a learned potential, which relaxed it where DFT didn't predicts that Hf2Ge2N5 [P-3m1, no. 164] has a MLIP-relaxed volume of 11.80 Å³ per atom, a formation energy after relaxation with a machine-learned potential only of -0.908 eV atom⁻¹ and an energy above hull after MLIP-only relaxation of 96 meV per atom. the learned potential PET-OMATPES, at its own relaxed structure and not DFT's gives Na2Co3Al2O9 [P-3m1, no. 164] a MLIP-relaxed volume of 10.97 Å³ per atom, a formation energy after relaxation with a machine-learned potential only of -1.975 eV atom⁻¹ and an energy above hull after MLIP-only relaxation of 87 meV per atom. a learned potential, which relaxed it where DFT didn't predicts that LiHgVO4 [I212121, no. 24] has a MLIP-relaxed volume of 12.67 Å³ per atom, a formation energy after relaxation with a machine-learned potential only of -1.848 eV atom⁻¹ and an energy above hull after MLIP-only relaxation of 46 meV per atom. a learned potential, which relaxed it where DFT didn't predicts that KMn2Cd2P3 [R3m] has a MLIP-relaxed volume of 22.65 Å³ per atom, a formation energy after relaxation with a machine-learned potential only of -0.329 eV atom⁻¹ and an energy above hull after MLIP-only relaxation of 121 meV per atom. the learned potential PET-OMat, at its own relaxed structure and not DFT's predicts that BaPrS2F [P4/nmm, no. 129] has a MLIP-relaxed volume of 26.09 Å³ per atom, a formation energy after relaxation with a machine-learned potential only of -2.530 eV atom⁻¹ and an energy above hull after MLIP-only relaxation of 94 meV per atom. a learned potential, which relaxed it where DFT didn't predicts that La2Cu5O8 [P4/mmm, no. 123] has a MLIP-relaxed volume of 13.84 Å³ per atom, a formation energy after relaxation with a machine-learned potential only of -1.556 eV atom⁻¹ and an energy above hull after MLIP-only relaxation of 217 meV per atom. a learned potential, which relaxed it where DFT didn't gives Cr2Ge7Se10 [Pm, no. 6] a MLIP-relaxed volume of 21.75 Å³ per atom, a formation energy after relaxation with a machine-learned potential only of -0.324 eV atom⁻¹ and an energy above hull after MLIP-only relaxation of 59 meV per atom. a learned potential, which relaxed it where DFT didn't predicts that Ta5Ni13Te2 [Immm, no. 71] has a MLIP-relaxed volume of 14.35 Å³ per atom, a formation energy after relaxation with a machine-learned potential only of -0.291 eV atom⁻¹ and an energy above hull after MLIP-only relaxation of 68 meV per atom. the learned potential PET-MAD, at its own relaxed structure and not DFT's gives Ag3Ti2F14 [C2/m, no. 12] a MLIP-relaxed volume of 18.06 Å³ per atom, a formation energy after relaxation with a machine-learned potential only of -2.493 eV atom⁻¹ and an energy above hull after MLIP-only relaxation of 34 meV per atom. a learned potential, which relaxed it where DFT didn't gives CsInAl2O4 [C2, no. 5] a MLIP-relaxed volume of 16.17 Å³ per atom, a formation energy after relaxation with a machine-learned potential only of -2.657 eV atom⁻¹ and an energy above hull after MLIP-only relaxation of 91 meV per atom. the learned potential PET-OMATPES, at its own relaxed structure and not DFT's gives KLiMnO3 [C2/m] a MLIP-relaxed volume of 12.83 Å³ per atom, a formation energy after relaxation with a machine-learned potential only of -2.023 eV atom⁻¹ and an energy above hull after MLIP-only relaxation of 87 meV per atom. a learned potential, which relaxed it where DFT didn't gives HfMn6Ga6 [P6/mmm] a MLIP-relaxed volume of 14.55 Å³ per atom, a formation energy after relaxation with a machine-learned potential only of -0.221 eV atom⁻¹ and an energy above hull after MLIP-only relaxation of 36 meV per atom. a learned potential, which relaxed it where DFT didn't gives V3Ni3B2P [P-62m] a MLIP-relaxed volume of 10.28 Å³ per atom, a formation energy after relaxation with a machine-learned potential only of -0.529 eV atom⁻¹ and an energy above hull after MLIP-only relaxation of 128 meV per atom. a learned potential, which relaxed it where DFT didn't gives Li5AlS4 [I41/amd, no. 141] a MLIP-relaxed volume of 16.09 Å³ per atom, a formation energy after relaxation with a machine-learned potential only of -1.371 eV atom⁻¹ and an energy above hull after MLIP-only relaxation of 176 meV per atom. a learned potential, which relaxed it where DFT didn't predicts that Pd3Sn4 [I-43d, no. 220] has a MLIP-relaxed volume of 19.80 Å³ per atom, a formation energy after relaxation with a machine-learned potential only of -0.310 eV atom⁻¹ and an energy above hull after MLIP-only relaxation of 218 meV per atom. a learned potential, which relaxed it where DFT didn't predicts that Y3SiBi2 [Cmcm] has a MLIP-relaxed volume of 27.40 Å³ per atom, a formation energy after relaxation with a machine-learned potential only of -0.909 eV atom⁻¹ and an energy above hull after MLIP-only relaxation of 105 meV per atom.